DFT results

Formula  Case  Theory  Remark  Binding energy offset of the zinc 2p3/2 photoemission peak from the substrate's own peak [eV]  Initial-state Zn 2p3/2 chemical shift referenced to the substrate signal [eV]  Final-state (screening) contribution to the Zn 2p3/2 binding energy shift from the substrate line [eV]
fluorinated wurtzite ZnO(10-10), with 11.9 F per nm²  surface Zn atom (bonded to O and 2 F, and to O of the adsorbate; 0.9 Å below the adsorbate-free surface's top heavy atom; one of 2 alike) beside reacted acetylacetone (enol) (split into C5H7O2 (on Zn) and H (on O)), coverage 0.75 per nm²  r2SCAN ΔSCF on r2SCAN+rVV10 geometries  its lab check passed, but had no case like this; the surface is metastable, as it has a lower form; other products may be lower  -0.02  -0.67  0.65